DFT results

Na2CaGeCl6 (R3), at 1 GPa
functional: r2SCAN
calculated bandgap energy: 4.39 eV

CuZnHgBTe4 (I-4)
functional: PBEsol
calculated bandgap energy: 0.36 eV

LaY4Cu (P4/mmm)
functional: LDA
calculated bandgap energy: 0.00 eV

stannite Cu2HgGeTe4 (I-42m), using the Cu2HgSiTe4 cell parameters
functional: PBEsol
calculated bandgap energy: 0.00 eV

Sc2Mn2Ni3Rh (Fmmm)
functional: PBEsol+DMFT
calculated bandgap energy: 0.00 eV

H2HgNCl (Pmma), -0.5% uniaxial strain along [010]
functional: LDA
calculated bandgap energy: 2.70 eV

SrMgAgAl2 (Imm2), using the SrMgInAl2 cell parameters
functional: HSE06
calculated bandgap energy: 0.00 eV

CoAg3C6P6 (P-31m)
functional: DD-RSH-CAM
calculated bandgap energy: 2.65 eV

TiRh3 (Pm-3m), [001] axis strained uniaxially by -1.5%
functional: HSE06
calculated bandgap energy: 0.00 eV
experiment: unstrained TiRh3 (Pm-3m): band gap 0 eV (a metal, no gap)

CaMgSb (I4/mmm)
functional: HSE06
calculated bandgap energy: 0.00 eV

Cs2AgF5 (P4/mmm)
functional: TASK
remark: doubtful: so small a gap may close between the k-points
calculated bandgap energy: 0.03 eV

CdZnO2 (Pmc21)
functional: evGW@r2SCAN
calculated bandgap energy: 1.20 eV